DFT results

Task: estimate the r2SCAN molecular dynamics result for the recoil ejection of Cl from the surface of clean Ru(0001) + 4.0 Cl/nm² (4.087 eV Cl recoil perpendicular to and away from the surface, outermost site, 3 Cl–Ru surface bonds, cell area 0.76 nm², 0 K, one run).
Answer: restoring force on Cl at 12.94 fs 2.03 eV/Å, restoring force on Cl at 24.23 fs 1.89 eV/Å, restoring force on Cl at 40.61 fs 1.41 eV/Å, restoring force on Cl at 61.39 fs 0.86 eV/Å and restoring force on Cl at 82.69 fs 0.50 eV/Å